Simulation summary

r2SCAN with semicore states run on amorphous GaZnO_x (Ga/Zn = 1/2), O atom (bonded to 2 Ga and 2 Zn at 1.87 to 2.38 Å), melt-quench model no. 2, without defects (remark: such values missed their lab check; a learned potential made the glass) finished: quadrupole coupling C_Q of ¹⁷O = 3.75 MHz
RPBE on rescaled r2SCAN geometries run on Mo (molybdenum) [Im-3m], isolated [100] nanowire with a diameter of 1.69 nm, made, periodic cell containing 45 atoms (remark: not checked against measurements) finished: excess energy over the bulk crystal (0 K) = 0.670 eV/atom, excess energy per nominal surface area (0 K) = 2.85 J/m²
LAK with a full core hole on r2SCAN geometries run on non-crystalline InGaZnO4, O atom (neighbours Ga at 1.82 Å (which has 4 O), Zn at 2.04 Å (5 O), In at 2.10 Å (5 O)), pristine, quenched model 5, 1 eV broadening, energies calibrated against the measured ZnO peak (remark: such values missed their lab check; a learned potential made the glass) finished: onset of the O K-edge absorption (where the cross-section reaches 0.25 Mb) = 531.76 eV, centroid of the O K-edge absorption (over 528 to 548 eV) = 538.37 eV, peak energy of the O K-edge absorption (1st of 4 peaks) = 533.4 eV, peak energy of the O K-edge absorption (2nd of 4 peaks) = 535.4 eV, peak energy of the O K-edge absorption (3rd of 4 peaks) = 538.4 eV, peak energy of the O K-edge absorption (4th of 4 peaks) = 546.3 eV
LAK on r2SCAN geometries run on amorphous In-Ga-Zn oxide (In:Ga:Zn = 2:2:1), O atom (bonded to 1 In and 2 Ga at 1.85 to 2.15 Å), defect-free, quenched sample 6 (remark: such values missed their lab check; a learned potential made the glass) finished: quadrupole coupling C_Q of ¹⁷O = 4.64 MHz
transition-state theory on optB88-vdW//r2SCAN+rVV10 run on bare Cu(111) slab, reaction Co(CO)3(NO) → Co(CO)3* + NO*, supercell area 0.88 nm², p_gas = 10 Pa (remark: r2SCAN+rVV10 missed its lab check on sticking probabilities; a structure isn't fully relaxed; with estimated vibrations) finished: log10 of the rate constant of the reaction from the adsorbed state in s⁻¹ (250 °C) = 10.8
LC-ωPBE-D3(BJ)/SMD//B3LYP-D4 run on the aqueous cleavage of the Si-N bond of Si(OH)3-NH2 (a cluster model of silicon nitride) by water (helped by ethylenediamine), 3 further explicit waters, etchant at 1 mol/L, associative path (remark: this method missed its lab check; ωB97M-V's Si-N barriers are far below those from measured etch rates) finished: Gibbs energy barrier at 25 °C (largest rise from the reactants or any minimum reached first) = 41.5 kJ/mol, log10 of the Eyring rate per bond in s⁻¹ (25 °C, 1 mol/L of etchant) = 5.5
CCSD(T)//ωB97X-D3(BJ) run on gas-phase VCl3I fragmenting into VCl2I and atomic chlorine (remark: not checked against measurements; some of this molecule's thresholds have a large triples correction) finished: bond dissociation energy at 0 K = 3.28 eV
r2SCAN+rVV10 run on cell of 16 MgO formula units in the NaCl structure with 4 Be substituting for Mg, single SQS, (111) film coherently strained to VN, space group P1 (remark: not checked against measurements; for one orientation of the dopants) finished: mean bond length of Be = 1.599 Å, shortest bond of Be = 1.519 Å, effective coordination number of Be = 3, largest displacement of Be from its ideal site = 0.99 Å, mean bond length of Mg = 2.068 Å, shortest bond of Mg = 1.964 Å
PBEsol + a Boltzmann-Landauer line model run on polycrystalline L12 Al3Sc interconnect line with a 1 nm nonconducting liner, trench twice as deep as wide, 295 K, diffuse walls, grain length a third of the conductor's width (remark: not checked against measurements; some of the line model's inputs missed their lab checks; the grain boundaries' resistance may depend on the cell) finished: resistance per length (12 nm wide trench) = 3060 Ω/μm
rev-vdW-DF2 on r2SCAN+rVV10 geometries run on methyl-terminated OSG (SiCOH) with Me/Si ≈ 0.67 (Si27C18O45H54 cell), one Xe atom, single-cell bottleneck, center-to-nearest-atom distance 1.74 Å in the pristine glass, closest approach 2.88 Å between Xe and H (remark: not checked against measurements; the glass is a bond-switching model; the top is approximate, as no saddle converged) finished: barrier to permeation (highest point of the easiest path through the glass, relative to the free gas) = 0.24 eV, barrier to diffusion (highest point of the easiest path through the glass, relative to the lowest site) = 0.52 eV
RPBE//rev-vdW-DF2 run on adlayer of chd on Al-terminated RuAl(100), 1.61 nm² cell, chd: 1,3-cyclohexadiene (remark: not checked against measurements; a forced packing, past saturation) finished: mean adsorption energy per adsorbate (negative if bound) (3.1 per nm²) = -0.02 eV, mean adsorption energy per adsorbate (negative if bound) (4.3 per nm²) = 0.95 eV, mean adsorption energy per adsorbate (negative if bound) (5.0 per nm²) = 1.46 eV, mean adsorption energy per adsorbate (negative if bound) (5.6 per nm²) = 2.07 eV
optB88-vdW//rev-vdW-DF2 run on C(ads) on Rh(111) predosed with O to 6.0 atoms per nm², supercell area of 1.01 nm² (remark: the same calculation in rev-vdW-DF2 missed its lab check on clean surfaces) finished: formation energy (against CH4(g) and H2(g)) = 1.87 eV, change in adsorption energy from the clean surface (positive if weaker) = 0.40 eV
HSE06-D3(BJ)//r2SCAN+rVV10 run on methylated amorphous SiO2 as a model for SiOCH, with 2.8 Si–CH3 nm⁻² and 1.4 OH nm⁻², inhibitor layer of (diethylamino)trimethylsilane (bound by SiMe3(NEt2) + H* → SiC3H9* + C4H11N), surface cell area 1.45 nm² (remark: r2SCAN+rVV10 missed its lab check on layers' densities and losses; another form might fill its gaps; one patch of a glass that a learned potential made; the slab may have a lower form) finished: reaction energy per added molecule (from 0 to 0.7 per nm²) = -1.13 eV, reaction energy per added molecule (from 0.7 to 1.4 per nm²) = 0.15 eV
harmonic transition-state theory on r2SCAN+rVV10//rev-vdW-DF2 run on surface reaction Ti(NH2)Br(ads) + H(ads) → Ti(NH2)(ads) + HBr(ads) on N/Ti-terminated TiN(100) (remark: the same calculation in rev-vdW-DF2 missed its lab check on barriers; freeing the products takes more than this barrier; a lower minimum lies just before the saddle; a reactant or product has no intact minimum) finished: log10 of the forward rate constant in s⁻¹ (200 °C, per site at unit coverages) = -19.3, log10 of the forward rate constant in s⁻¹ (300 °C, per site at unit coverages) = -13.6, log10 of the forward rate constant in s⁻¹ (400 °C, per site at unit coverages) = -9.5
ωB97X-D3(BJ) run on gaseous OsO3F, name: fluorotrioxoosmium finished: zero-point energy = 0.313 eV, lowest harmonic wavenumber = 160 cm-1, highest harmonic wavenumber = 1080 cm-1
DFT-PBEsol run on polar orthorhombic (Pca21) ZrO2 with Gd on 12.5% of the cation sites and compensating vacancies on 3.12% of the O sites, zero pressure, one Zr28Gd4O62 SQS (remark: a more distorted form of the stress-free polar phase is lower) finished: mean static permittivity (at fixed strain) = 27.7, static permittivity along the long axis a (at fixed strain) = 22.0, static permittivity along b (at fixed strain) = 27.9, static permittivity along the polar axis c (at fixed strain) = 33.3
transition-state theory on rev-vdW-DF2//r2SCAN+rVV10 run on amorphous Al2O3 with 7.2 OH per nm², HfCl4 adsorbed on a full inhibitor layer of acetylacetone (enol) (bound by Hacac + OH* → C5H7O2* + H2O; 3.6 per nm²), 1.11 nm² cell (remark: not checked against measurements; one patch of a glass that a learned potential made; the slab has a lower form; with estimated vibrations) finished: Arrhenius activation energy of molecular desorption (250 °C) = 1.34 eV, log10 of the rate constant of molecular desorption in s⁻¹ (150 °C) = 1.1, log10 of the rate constant of molecular desorption in s⁻¹ (250 °C) = 4.1, log10 of the rate constant of molecular desorption in s⁻¹ (350 °C) = 6.2
ωB97M-V/SMD//B3LYP-D4 run on water-induced Si–Ge bond scission in aqueous SiH2(GeH3)-GeH3 (a molecular model of SiGe), model with 3 extra explicit waters, reacting associatively in pure water (remark: this method missed its lab check; ωB97M-V's barriers for Ge and SiGe are far above those from measured etch rates) finished: gas-phase electronic part of the Gibbs energy barrier at 25 °C = 150.5 kJ/mol, continuum solvation part of the Gibbs energy barrier at 25 °C = -77.7 kJ/mol, zero-point part of the Gibbs energy barrier at 25 °C = -1.5 kJ/mol, thermal enthalpy part of the Gibbs energy barrier at 25 °C = -0.8 kJ/mol, entropic (-TΔS) part of the Gibbs energy barrier at 25 °C = 44.7 kJ/mol
DD-r2SCAN run on ordered Hf0.5Zr0.5O2 [Pc], oxygen-site vacancy, O site, 2 Hf + 2 Zr neighbours at a mean 2.19 Å, net moment 0 μB at charge 0 and 1 μB at charge -1, metastable form at charge 0 (remark: such values missed their lab check) finished: relaxation energy (charge 0, from the geometry of charge -1) = 0.89 eV, Huang Rhys factor (charge 0, from the geometry of charge -1) = 23, effective phonon energy (charge 0, along the 0/-1 configuration coordinate) = 32 meV, relaxation energy (charge -1, from the geometry of charge 0) = 0.77 eV, Huang Rhys factor (charge -1, from the geometry of charge 0) = 19, effective phonon energy (charge -1, along the 0/-1 configuration coordinate) = 30 meV
r2SCAN-D4//ωB97X-D3(BJ) run on the gas-phase dissociation SbH2(tBu) → SbH(tBu) + H (remark: not checked against measurements) finished: bond dissociation energy at 0 K = 2.74 eV
PBEsol on r2SCAN geometries run on monoclinic HfO2(010) between W(110) electrodes with 5.6 more O per nm², model's only O atom bonded to three W and two Hf in the monoclinic HfO2(010) in a stack (remark: atoms' shifts narrowly missed their lab check; one small model of the interface; the shift's zero is unsure by a few tenths of an eV) finished: initial-state O 1s binding-energy shift (relative to the mean line 3 to 5.5 Å from the metal in the monoclinic HfO2(010)) = 1.12 eV
DFT-HSE06 run on wurtzite AlN doped with 37.5% Sc on the cation sites, zero pressure, one Al30Sc18N48 SQS finished: lattice constant a = 3.282 Å, lattice constant c = 5.003 Å
DFT-r2SCAN run on Cu at the Rh(111)/TiN(111) coincidence interface with N-terminated TiN, interfacial solute density of one atom per 1.00 nm², 16:13 surface cells in coincidence at 13.9°, TiN side strained by -0.4% and -0.4% (remark: not checked against measurements; an idealized interface, with no sites tried inside the TiN) finished: segregation energy from a substitutional site in bulk Rh (negative if bound) (most stable site) = -0.50 eV
rev-vdW-DF2//r2SCAN+rVV10 run on bare W(110) slab, phenol adsorbed, surface cell area 1.13 nm² (remark: this method missed its lab check on desorption) finished: molecular adsorption energy (negative if bound) = -2.67 eV
LAK run on interstitial H in a stack of amorphous SiO2 between TiN(001) electrodes with 1.7 more O per nm², 2.0 Å from the electrode's outer plane at interface 1, 8.6×10¹³ per cm² (remark: one site in one model; not checked against measurements) finished: formation energy at the electrode's Fermi level (against H2 molecules) = -0.26 eV
RPBE//rev-vdW-DF2 run on the reaction Ta((CH3)3CNH)(NH2)* + H* → Ta(NH2)* + (CH3)3CNH2* on N-terminated ε-TaN(10-11) finished: activation barrier from the separately adsorbed reactants = 2.05 eV
r2SCAN-D4//ωB97X-D3(BJ) run on gas-phase dissociation Rh(C5Me5)(CO)2 → Rh(C5Me5)(CO) + CO (remark: not checked against measurements; a ground state's spin is unsure) finished: bond dissociation energy at 0 K = 2.56 eV
r2SCAN ΔSCF run on Si (elemental silicon), interstitial tantalum atom, charge -1, atom: Si with 4 Si at 2.34 to 2.42 Å and 1 Ta at 2.77 Å, 2.8 Å from the defect (remark: such values missed their lab check; one k-point can split like atoms by about 0.3 eV; the frozen core may make Si's shifts 10 to 20% too large) finished: core-level Si 2p binding-energy shift (relative to the perfect crystal) = -0.34 eV, initial-state part of the Si 2p shift (relative to the perfect crystal) = -0.21 eV, final-state (screening) part of the Si 2p shift (relative to the perfect crystal) = -0.13 eV
B3LYP-D4/C-PCM run on OH⁻-mediated Si–N bond scission in the SiCN model cluster Si(CH3)(NH2)2-NHSiH3 in water, with 3 extra explicit water molecules and 1 M etchant, via an associative route (remark: this method missed its lab check; ωB97M-V's Si-N barriers are far below those from measured etch rates) finished: Gibbs energy rise at 25 °C (between the two points that set ωB97M-V's barrier) = 88.0 kJ/mol
DD-PBE0 on HSE06 geometries run on baddeleyite-type hafnium dioxide, substitutional nitrogen impurity at the oxygen site, charge 0, spin 1/2, on the O site with 3 Hf at a mean 2.08 Å, about C1 symmetry, nucleus: O with 3 Hf at 2.04 to 2.14 Å, 2.8 Å from the atom with the most spin (remark: this charge is never the stable one) finished: isotropic ¹⁷O hyperfine coupling a = -8.35 MHz, axial ¹⁷O hyperfine coupling b (A∥ = a + 2b) = -5.25 MHz, quadrupole coupling eQVzz/h of ¹⁷O = -0.67 MHz, net spin on the atom (in its Voronoi cell) = 0.031 electrons
r2SCAN-D4//ωB97X-D3(BJ) run on gas-phase dissociative ionization e⁻ + Me2NNH2 → NMe2⁺ + NH2 + 2 e⁻, parent molecule: 1,1-dimethylhydrazine (remark: a ground state's spin is unsure; the ion is taken intact, though it has a lower isomer) finished: thermochemical threshold energy at 0 K = 10.85 eV
RPBE on r2SCAN geometries run on Ti2N [P42/mnm], interstitial Co (remark: not checked against measurements) finished: solution energy (against bulk Co) = 2.76 eV